## K2Cs2OAt2 (space group I4/mmm)
DFT (LDA) results
volume: 38.2 Å³ per atom

## Rb2ClBr (space group P4/mmm), lattice parameters set to Cs2ClBr values
DFT-HSE06 results
theoretical smallest direct gap: 5.279 eV

## Ca2BrCl7 (space group P1)
DFT-PBEsol results
energy of formation: -1.48 eV per atom

## post-perovskite calcium tin oxide, -2% [100] uniaxial strain
r2SCAN+D3(BJ)-ATM results
energy relative to the unstrained cell: 5.461 meV/atom
uniaxial stress, positive in tension: -7.314 GPa